compound, symmetry, theory, result
Y₆Pt₂Te₃Se, "C2/m, No. 12", r2SCAN+rVV10, elastic constant (C44) 38.3 GPa; elastic constant (C55) 38.7 GPa; elastic constant (C66) 33.7 GPa; elastic constant (C15) -14.5 GPa; elastic constant (C25) 13.8 GPa; elastic constant (C35) -1.3 GPa
ScGa3Al2, Cmmm, r²SCAN, elastic constant (C44) 35.9 GPa; elastic constant (C55) 39.7 GPa; elastic constant (C66) 41.5 GPa